Crystal  Symmetry  System  Method  Remark  Result
am-HfO2 with a surface OH concentration of 6.7 per nm²  -  C atom (bonded to H, O and C) of intact adsorbed benzaldehyde, surface coverage 0.84 nm⁻²  HSE06 ΔSCF on r2SCAN+rVV10 geometries  not checked against measurements; one small patch, and a learned potential made the glass; less sure, as electrons probably drifted into a level that the hole pulls down  core-level C 1s binding-energy shift (relative to C bonded to H, O and C in gaseous benzaldehyde) -0.90 eV
gas-phase reaction TiI3 → TiI2 + I  -  -  a collision-limit estimate on CCSD(T)//PBE0-D3(BJ) with Lindemann falloff  not checked against measurements  common logarithm of an upper bound to k in s⁻¹ at 300 °C, N2 bath gas at 100 Pa -12.8
InGaZnO4 (amorphous)  -  reaction In-O + H2O → In-OH + H-O of one molecule with one In-O bond, one scissile bond of 2.12 Å picked for a low-energy TS, attacked In centre bearing 6 O, departing O bearing 1 Zn and 2 In at 116° and 138° to the scissile bond  transition-state theory on r2SCAN+rVV10  not checked against measurements; a learned potential made the glass; other bonds change too; may be several orders of magnitude too high; the search is unsure in glasses with a metal; includes the molecule's move from another atom, where it may react more easily; the attacked bond doesn't fully break; no tunnelling or back reaction  decadic logarithm of the rate coefficient in s⁻¹ for a molecule in the site neighbouring the bond at 25 °C 12.2
pristine Mo(110) against hydroxylated m-ZrO2(-111) carrying 4.5 μ-OH per nm²  -  initial uptake of MoCl5 after the inhibitor bis(dimethylamino)dimethylsilane (100 Pa; a full layer wherever it stays), precursor pressure of 10 Pa  transition-state theory on r2SCAN+rVV10 (no better than guessing on published processes)  this method missed its lab check on sticking probabilities; first steps on ideal surfaces, not a film's selectivity; this approach missed its lab check on selectivity; uptake on Mo(110) is rough  log10 of the ratio of the uptake rate on Mo(110) to that on ZrO2 at 250 °C 32.7
amorphous WO3 with 4.1 OH/nm² (model of the native oxide on W)  -  reaction aniline → C6H7N(H)* (in which the surface's O-H bond parts, with what it took from the surface in brackets), 10 Pa gas pressure, 1.46 nm² cell  transition-state theory on HSE06-D3(BJ)//r2SCAN+rVV10  r2SCAN+rVV10 missed its lab check on sticking probabilities; no saddle was found; one patch of a glass that a learned potential made  log10 of the site-normalized forward reaction rate in s⁻¹ at 250 °C, treating the reaction as irreversible 4.4
subsurface interstitial O under the Al-terminated θ-CuAl2(001) surface  -  the most weakly bound atom of an adsorbed layer of 9.6 O atoms/nm² (7 per cell), with the others left on the surface, most stable site 2.15 to 5 Å deep  RPBE on rescaled rev-vdW-DF2 geometries  the same calculation in rev-vdW-DF2 missed its lab check on pure metals; the layer reconstructs the surface, and other reconstructions may be lower; a whole plane shifted sideways, so it may depend on the slab's size  ΔE vs. O(ads) 0.38 eV
Ru  P63/mmc  interstitial O atom at a coherent twin interface on the (10-12) plane  DFT (r2SCAN)  not checked against measurements; may be too low, as whole planes slid  segregation energy at the lowest-energy site in the fault (negative = bound) -1.221 eV
perfect crystal of bcc Mo  -  tensile test along the (310) normal at 0 K with fixed in-plane lattice parameters and no shear, slip prevented by using the smallest cell, tension taken as positive  DFT-PBEsol  -  σnn(ε = 0%) -0.2 GPa; σnn(ε = 3%) 12.7 GPa; σnn(ε = 6%) 22.9 GPa; σnn(ε = 9%) 30.7 GPa; σnn(ε = 12%) 36.3 GPa; σnn(ε = 15%) 39.7 GPa
the second intermediate in the aqueous cleavage of the Si-O bond of Si(OSiH3)2(OH)-OSiH3 (a cluster model of SiO2) by H2O2 (keeping its O-O bond)  -  3 further explicit waters, etchant at 1 mol/L, associative path; at this point: adduct  B3LYP-D4/C-PCM  -  distance between the central Si and the leaving O 1.949 angstrom
Al(N(CH₃)₂)3Cl* on Al-terminated RuAl(100)  -  -  RPBE//rev-vdW-DF2  the same calculation in rev-vdW-DF2 missed its lab check  formation energy E_f with respect to solid aluminum and gaseous CH4, NH3, HCl and H2 3.81 eV
bare W(110) slab  -  HfCl4 adsorbed on a full inhibitor layer of pentanenitrile (bound by BuCN → C5H8N* + ½ H2; 2.7 per nm²), less one molecule per cell,, lateral cell area: 1.48 nm²  r2SCAN+rVV10  not checked against measurements  molecular E_ads, negative for exothermic adsorption -2.48 eV
wurtzite AlN  P63mc  Na on Al's site, charge -2, no free-carrier scattering, 1e20 defects/cm³  HSE06 (partly with r2SCAN force constants) + T-matrix and Boltzmann transport  the same calculation in r2SCAN missed its lab check on dopants that give free carriers; the defect's scattering is probably a little low  lattice thermal conductivity perpendicular to the c axis at 300 K 179 W/(m K); κL ∥ c at 300 K 166 W/(m K)
gas-phase dissociation MgCp(NHMe)⁻ → Mg(NHMe) + Cp⁻  -  -  ωB97M-V//ωB97X-D3(BJ)  not checked against measurements; the ion is at best metastable  energy of dissociation at 0 K 1.75 eV
gas-phase dissociation SnMe2(OMe)⁻ → SnMe2⁻ + OCH3  -  -  ωB97M-V//ωB97X-D3(BJ)  not checked against measurements  energy of dissociation at 0 K 3.43 eV
the reaction SiI3* → SiI2* + I* on Cu(111)  -  -  RPBE//rev-vdW-DF2  the path may rise further; only an estimate, as no saddle converged; further bonds break past the saddle; the top lies below the separated reactants or products  Ea from the adsorbed reactant -0.01 eV
Ta  Im-3m  H_i-N_i defect pair, 108-site cell, d(H–N) = 3.74 Å, 1 host neighbor in common, CN(H–Ta) = 4, CN(N–Ta) = 6  DFT (r2SCAN)  not checked against measurements  binding energy of the complex (positive if association is favoured) 0.026 eV
RhSi  Pnma  random substitution of rhodium by silicon, 6.0 defects per 100 lattice sites, i.e. 12% of the Rh sublattice  LDA on PBEsol geometries  a cell changed shape, which a film might not allow  N(EF) 0.25 states/(eV atom)
gas-phase reaction Pt(acac)2 + H2 → PtH(acac) + Hacac  -  acac: acetylacetonato  r2SCAN-D4//PBE0-D3(BJ)  not checked against measurements; the saddle lies below the separated products; oxidative addition wasn't searched  ΔH‡ (298 K), one step, relative to separated reactants 136.5 kJ/mol
AlBr2Cl* → AlBrCl* + Br* on Al/Sc-terminated Al3Sc(111)  -  -  harmonic transition-state theory on RPBE//rev-vdW-DF2  -  log10 of the rate constant of the forward reaction in s⁻¹ at 200 °C 10.8; log10 of the rate constant of the forward reaction in s⁻¹ at 300 °C 11.1; log10 of the rate constant of the forward reaction in s⁻¹ at 400 °C 11.3; log10(k_rev/s⁻¹) at 300 °C, per site at unit coverages 9.0; log10 γ at 300 °C, γ = reaction probability per gas-surface collision 0.0
non-crystalline In-Ga oxide of metal composition In:Ga = 1:1  -  O atom (bonded to 2 In and 1 Ga; 2.99 Å from the defect) at interstitial H (charge -1; as H on metal; nearest metals Ga at 1.7 Å, In at 2.0 Å, In at 2.7 Å, Ga at 3.0 Å and In at 3.6 Å)  DFT (r2SCAN)  not checked against measurements; a learned potential made the glass; usually not the lowest form at this charge; without the cell's charged background, about 0.2 eV higher per unit of positive charge; with the core hole its sign may differ  initial-state contribution to the O 1s binding energy shift from the average over O atoms in the defect-free film -0.74 eV; defect-induced initial-state shift in the O 1s binding energy of the same atom -0.30 eV
neutral Be atom interacting with a neutral Al atom in vacuum  -  lowest state identified, negative values mean the aluminum end is negative  scalar-relativistic r2SCAN  -  permanent dipole moment (PDM) at R = 0.05 Å -0.45 D; permanent dipole moment (PDM) at R = 0.07 Å -0.82 D; permanent dipole moment (PDM) at R = 0.1 Å -1.32 D; permanent dipole moment (PDM) at R = 0.125 Å -1.62 D; permanent dipole moment (PDM) at R = 0.15 Å -1.80 D; permanent dipole moment (PDM) at R = 0.2 Å -1.87 D
(Mg, Si)-codoped w-GaN with Mg on 16.7% and Si on 16.7% of cation sites  -  0 GPa, one Ga32Mg8Si8N48 quasirandom supercell, lowest of the unconstrained ferroelectric switching paths found, 48 formula units  DFT (LDA)  not checked against measurements  ferroelectric switching energy barrier 104.7 meV per formula unit
single Zn adatom on clean GaN(10-10)  -  -  HSE06//r2SCAN+rVV10  the same calculation in r2SCAN+rVV10 missed its lab check on barriers  Ed (hopping, easiest direction) 0.621 eV; Ed (hopping, second easiest direction) 0.798 eV
the gas-phase reaction TiCl4(py) → TiCl4 + pyridine  -  py: pyridine  PBE0-D3(BJ)  -  Ti-N bond length to the leaving ligand in the reactant 2.341 angstrom; summed Wiberg-Mayer bond order to the departing ligand 0.29; relaxed force constant of the bond that breaks 63 N/m; q_Bader(LG), reactant (LG = leaving group) 0.09 e; vertical bond dissociation energy, electronic energy only 118 kJ/mol
gas-phase reaction TaI4 → TaI3 + I  -  -  a collision-limit estimate on PBE0-D3(BJ)  not checked against measurements  log10(k∞,max/s⁻¹) at 200 °C -15.7; log10(k∞,max/s⁻¹) at 300 °C -9.9; log10(k∞,max/s⁻¹) at 400 °C -5.8
Si22C22O33H66 supercell representing low-k OSG (SiCOH) with one terminal methyl per Si  -  one Ne atom, at one supercell's bottleneck, with a closest Ne–H contact of 2.22 Å and its centre 1.28 Å from the nearest atom of the empty host  rev-vdW-DF2 on r2SCAN+rVV10 geometries  not checked against measurements; the glass is a bond-switching model  Ea for permeation (highest transition state on the easiest route through the glass vs. the free gas) 0.34 eV; bottleneck energy of the easiest diffusion path through the glass, relative to the most stable site 0.41 eV
amorphous 4:2:3 indium-gallium-zinc oxide  -  Ga atom (bonded to 5 O; 3.88 Å from the defect) at interstitial H (charge -1; as H on metal; nearest metals In at 1.7 Å, In at 2.4 Å, In at 3.1 Å, Zn at 3.3 Å and Zn at 3.6 Å)  HSE06 on r2SCAN geometries  such values missed their lab check; a learned potential made the glass; usually not the lowest form at this charge  ⁷¹Ga quadrupole coupling constant (C_Q) 14.2 MHz
MoOCl2* → MoCl2* + O* on the Si-terminated (10-11) surface of hexagonal MoSi2  -  -  r2SCAN+rVV10//rev-vdW-DF2  this method puts whole depositions too far uphill; a bond is so stretched that an adsorbate may be little more than its pieces  reaction energy with each species adsorbed separately 0.01 eV
amorphous 2:1:1 indium-gallium-zinc oxide  -  13 O atoms (those within 4 Å of the defect) at an O vacancy (charge 0; the missing O was bonded to 3 In and 1 Zn; nearest metals Zn at 1.7 Å, In at 1.8 Å, In at 2.2 Å, In at 2.6 Å and Zn at 3.5 Å)  DFT (r2SCAN)  not checked against measurements; a learned potential made the glass  average initial-state O 1s BE shift vs. the same atoms in the defect-free cell 0.05 eV
amorphous SiO2 surface with OH groups at a density of 4.1 nm⁻², following the adsorption step Ru(PhEt)(Et-chd) + O-H* → O-Ru(PhEt)(Et-chd·H)*  -  reaction Ru(PhEt)(Et-chd·H)* + H2 → RuH(PhEt)(Et-chd·H)* + H* (with that H on an atom that held the fragment), 10 Pa gas pressure, 1.45 nm² cell  transition-state theory on ωB97M-V//r2SCAN+rVV10  not checked against measurements; a by-product's leaving isn't counted; a lower path may exist; a product has no bond to the surface, and might desorb; one patch of a glass that a learned potential made; other bonds change too; the precursor's own reaction is doubtful; the product can fall back, so it assumes a further step that takes 1 s; the saddle may be that of another motion; the slab has a lower form; with estimated vibrations  common logarithm of the net per-site reaction rate in s⁻¹ at 150 °C, competition from other reactions ignored -5.9; common logarithm of the net per-site reaction rate in s⁻¹ at 250 °C, competition from other reactions ignored -6.7; common logarithm of the net per-site reaction rate in s⁻¹ at 350 °C, competition from other reactions ignored -7.2; common logarithm of the net per-site reaction rate in s⁻¹ at 450 °C, competition from other reactions ignored -7.6
gaseous IrO2Br2⁺  -  singlet, cation of: dibromodioxoiridium  ωB97M-V//ωB97X-D3(BJ)  -  S–T gap E_triplet − E_singlet (without ZPVE) 0.45 eV
3C-CSi  -  V_C, global-minimum configuration found for each charge state  DFT (r2SCAN)  not checked against measurements  (+1/0) level relative to the valence band maximum 1.50 eV; pressure coefficient of the (+1/0) charge transition level with respect to the valence band edge -5 meV/GPa; shift per unit pressure of the (+1/0) trap depth measured from the conduction band edge, EC − ET 3 meV/GPa